r²SCAN gives Na2GeS3 in Cmc2_1 a largest longitudinal piezoelectric stress coefficient of 0.40 C/m², a largest longitudinal piezoelectric strain coefficient of 10.0 pC/N, a largest longitudinal piezoelectric voltage coefficient of 124.5 mV m/N, a largest piezoelectric shear coefficient of 11.7 pC/N, a hydrostatic piezoelectric coefficient of 3.3 pC/N and a largest coupling of a longitudinal thickness vibration of 4.0 %. r²SCAN predicts that K6CdTe4 in P6_3mc has a largest longitudinal piezoelectric stress coefficient of 0.38 C/m², a largest longitudinal piezoelectric strain coefficient of 39.5 pC/N, a largest longitudinal piezoelectric voltage coefficient of 457.4 mV m/N, a largest piezoelectric shear coefficient of 41.1 pC/N, a hydrostatic piezoelectric coefficient of 13.6 pC/N and a largest coupling of a longitudinal thickness vibration of 10.9 %. PBEsol gives Ba3Ga3Si2AsO14 in P321 a largest longitudinal piezoelectric stress coefficient of 0.49 C/m², a largest longitudinal piezoelectric strain coefficient of 6.1 pC/N, a largest longitudinal piezoelectric voltage coefficient of 59.6 mV m/N, a largest piezoelectric shear coefficient of 12.5 pC/N, a hydrostatic piezoelectric coefficient of 0.0 pC/N and a largest coupling of a longitudinal thickness vibration of 1.5 %. PBEsol predicts that lithium sulfate (Li2SO4) in I-42m has a largest longitudinal piezoelectric stress coefficient of 0.22 C/m², a largest longitudinal piezoelectric strain coefficient of 4.6 pC/N, a largest longitudinal piezoelectric voltage coefficient of 108.2 mV m/N, a largest piezoelectric shear coefficient of 10.6 pC/N, a hydrostatic piezoelectric coefficient of 0.0 pC/N and a largest coupling of a longitudinal thickness vibration of 1.5 %.